Computed values

When a short-circuited capacitor of tetragonal P42/nmc ZrO$_{2}$(100) with N-terminated TiN(111) electrodes (8 cation planes thick, clamped to the polar phase's lattice, pseudocubic indices, fourfold axis in the plane along the polar phase's long axis, rock-salt TiN strained to fit the film, abrupt single-domain model, at the wider of its two interfaces) is calculated with r²SCAN+rVV10 (remark: not checked against measurements; an electrode reconstructed; the film reconstructed here), the area-normalised count of contacts from film oxygen to electrode titanium is 3.8 per nm², the minimum d(O–Ti) across the interface (film O, electrode Ti) is 1.88 Å, the average O(film)–Ti(electrode) contact distance is 1.89 Å, the area-normalised count of contacts from film zirconium to electrode nitrogen is 3.8 per nm², the minimum d(Zr–N) across the interface (film Zr, electrode N) is 2.05 Å and the average Zr(film)–N(electrode) contact distance is 2.21 Å.